OFR2 gives Au$_{4}$Pt$_{4}$Ti (space group Cm, #8) (remark: doubtful: it includes the strain energy of another functional's geometry) an energy relative to the composition-weighted average of TiPt$_{8}$ and TiAu$_{8}$ in their I4/mmm forms of -15.62 meV per atom.